Calculations on the band of the Mo-Cl stretch of Cl bonded to Mo (mixed with the antisymmetric Ti-N stretch of N bonded to Mo and three Ti; one mode per cell) at the reacting site after the step N-H* + MoO2Cl2 → N-MoO2Cl* + HCl on TiN(111), with a full layer of NH in the places of the next N (0.9 nm² cell) with PBEsol (remark: such values missed their lab check in r2SCAN+rVV10; an idealized termination; the product may have lower forms) yield a harmonic frequency of 377 cm⁻¹. With PBEsol, we obtain for diffusion of the pair of substitutional S and a vacancy on Si sites along the coincidence interface of tetragonal MoSi2(110) with N-terminated WC-type TaN(0001) (matched at 4:9 surface cells, rotated by 0.1°, TaN strained by 2.8% and 2.5%) (remark: the same calculation in r2SCAN missed its lab check; an idealized interface) a segregation energy relative to the same defect in bulk MoSi₂ (negative = favourable) of -1.19 eV. With r²SCAN+rVV10, we obtain for a top Ga atom (originally bonded to 5 F) carrying 1 DME (DME = 1,2-dimethoxyethane) on 5-fold site on the GaF₃(011̄2) surface (2.01 nm² cell) a Bader charge of the Ga atom of 2.23 e, an overall QTAIM (Bader) charge of the ligands of 0.23 e, a Δz of the Ga atom (positive outward) of 0.26 Å, a shortest Ga-surface bond distance, d_min of 1.87 Å and a Nb(Ga–surface), remaining of 5. Calculations on dissolved Au in TaN (space group P-62m) (rich limits set by the pure elements or spontaneous vacancies, ignoring other compounds) with r2SCAN (remark: this method missed its lab check; may not be converged with the cell's size; this route is in doubt) yield a Ta-rich equilibrium activation enthalpy of diffusion via V_Ta, with its most stable site as the zero of energy of 6.63 eV and an equilibrium activation energy Q for diffusion via Ta vacancies in the N-rich limit, measured from its lowest-energy site of 3.93 eV. Calculations on a Si dangling bond back-bonded to three Si atoms near the HfO₂/Si(001) interface (0.6 Å into the Si from interface 1, the upper (001) face of Si against HfO2, total charge 0, reaction: Si• + HCl → Si-Cl + H) with r²SCAN + transition-state theory with a kT/h prefactor (remark: one path at one site in one model; the bonds that change differ from those named; the released atom ends up bonded, not free; more than one step, with one saddle converged; not checked against measurements) yield a log10 of the ZPE-corrected reverse rate constant in s⁻¹ at 125 °C of -3.4 and a log10 of the ZPE-corrected reverse rate constant in s⁻¹ at 400 °C of 3.5. Calculations on 4H-SiC (P63mc) doped with sulfur to 1.3×10²¹ cm⁻³ (2.78% of the silicon sites) (periodic array of neutral dopants, site beside 4 C (hexagonal), at the undoped r2SCAN lattice, site symmetry m, no spin-orbit coupling) with r2SCAN (remark: not checked against measurements; another form is close in energy, and other methods may prefer it) yield a VBM shift upon doping, with host-core alignment of 0.042 eV, a band-unfolding weight of the VBM state of 82 % and an atom-projected weight of S at the valence band edge EV of 5.3 %. Calculations on an O atom (bonded to 2 In and 1 Ga; 2.84 Å from the defect) at an O vacancy with one H 2.7 Å away (charge -1; as H on metal; the missing O was bonded to 2 In and 1 Ga; the metals nearest to the vacant site are In at 1.5 Å, Ga at 1.7 Å, In at 2.9 Å, Zn at 3.2 Å and In at 3.3 Å) in amorphous In-Ga-Zn-O (In:Ga:Zn = 3:1:1) with LAK on r²SCAN geometries (remark: such values missed their lab check; a learned potential made the glass; metals trap two of the electrons, and in HSE06 such forms are almost never as stable as charge +1; includes a lasting rearrangement of the glass) yield an oxygen-17 quadrupolar coupling C_Q of 5.62 MHz. Calculations on gaseous SiF2(NMe2) (name: (dimethylamido)difluorosilicon) with binary-encounter-Bethe (BEB) theory on G0W0 levels//ωB97X-D3(BJ) (remark: not checked against measurements) yield a total cross section for ionization by electron impact at 70 eV of 12.7 Å², a total cross section for ionization by electron impact at 100 eV of 12.8 Å², a total cross section for ionization by electron impact at 200 eV of 10.6 Å², a total cross section for ionization by electron impact at 500 eV of 6.50 Å² and a total cross section for ionization by electron impact at 1000 eV of 4.01 Å².